restructured form of amorphous InGaZnO4 with OH, subsequently with OH swapped for Cl at 6.9/nm², recoil ejection of ZnCl from the surface, one trajectory at a recoil energy of 13.2 eV, collective outward-normal kick to ZnCl including bridging ligands, 3 Zn-O, 1 Zn-Cl and 2 Cl-Zn surface bonds, Zn 1.70 Å below the highest atom, 1.16 nm² cell, 0 K; r2SCAN molecular dynamics (remark: a learned potential made the glass); kinetic energy of the ZnCl along the normal (at 10.25 fs) 12.15 eV; kinetic energy of the ZnCl along the normal (at 21.63 fs) 10.53 eV; kinetic energy of the ZnCl along the normal (at 33.74 fs) 9.24 eV; kinetic energy of the ZnCl along the normal (at 46.46 fs) 8.28 eV; kinetic energy of the ZnCl along the normal (at 59.17 fs) 7.27 eV; kinetic energy of the ZnCl along the normal (at 71.74 fs) 6.22 eV